With r²SCAN+rVV10, we obtain for a Ba8HP5(100) slab (space group I-4) (remark: perhaps lowered by a distortion) a surface energy of 0.80 J/m². Calculations on the (001) surface of SrMg2Ga2N4 (space group C2/m) with DFT (r2SCAN) yield a surface energy of 1.15 J/m². With DFT (r2SCAN), we obtain for an O5TaV(100) slab (space group Pnma) a surface energy of 0.54 J/m². With DFT (r2SCAN), we obtain for an alpha-calcium hydride(011) slab a surface energy of 0.68 J/m². With DFT (r2SCAN), we obtain for the (001) surface of MgNiSnO4 (space group P4122) (remark: may be polar) a surface energy of 1.55 J/m². With r²SCAN+D4, we obtain for a (20-1)-oriented surface of phosphorus (P) (space group C2/m) (remark: perhaps lowered by a distortion) a surface energy of 0.13 J/m². Calculations on a Ga3HfZn3(113) slab (space group P4/mmm) with DFT (r2SCAN) yield a surface energy of 0.85 J/m². With DFT (r2SCAN), we obtain for a Dy4HgNi(110) slab (space group F-43m) (NM calculation) a surface energy of 1.21 J/m². Calculations on an AuBe5-type HfNi5(110) slab with DFT (r2SCAN) yield a surface energy of 2.43 J/m². With DFT (r2SCAN), we obtain for an In3N4Y(11-1) slab (space group Cm) a surface energy of 1.34 J/m². With DFT (r2SCAN), we obtain for a (10-17)-oriented surface of rhodium(III) oxide (Rh2O3) (space group R-3c) a surface energy of 1.90 J/m². Calculations on an Ag2Al2Dy(113) slab (space group P4/nmm) with DFT (r2SCAN) yield a surface energy of 1.29 J/m². Calculations on a ClCs2N3(201) slab (space group P4/mbm) with r²SCAN+rVV10 yield a surface energy of 0.29 J/m². With DFT (r2SCAN), we obtain for a (001)-oriented surface of strontium metasilicate (SrSiO3) (space group P-1) a surface energy of 0.46 J/m². With DFT (r2SCAN), we obtain for an Al4BaS7(001) slab (space group Pmn2_1) a surface energy of 0.51 J/m². With DFT (r2SCAN), we obtain for a spinel magnesium scandium sulfide(100) slab a surface energy of 0.62 J/m². Calculations on a Fe5Si3Zr(102) slab (space group P4/mmm) with DFT (r2SCAN) yield a surface energy of 2.04 J/m². With DFT (r2SCAN), we obtain for the (0001) surface of Hf5CuBi3 (space group P63/mcm) a surface energy of 1.28 J/m². Calculations on a B4Fe2Mn(112) slab (space group Immm) with DFT (PBEsol) yield a surface energy of 2.26 J/m². With DFT (r2SCAN), we obtain for the (311) surface of TaMnCo4 (space group F-43m) a surface energy of 2.67 J/m². With DFT (r2SCAN), we obtain for the (103) surface of AgSn2Te3 (space group Immm) a surface energy of 0.24 J/m². With DFT (r2SCAN), we obtain for an AgMgZr2(001) slab (space group P4/mmm) a surface energy of 1.41 J/m². Calculations on a S2SeZn3(010) slab (space group Cc) with r²SCAN+rVV10 yield a surface energy of 0.61 J/m². With DFT (r2SCAN), we obtain for an As7Cu9La2Mn3(20-21) slab (space group P-6) a surface energy of 0.89 J/m².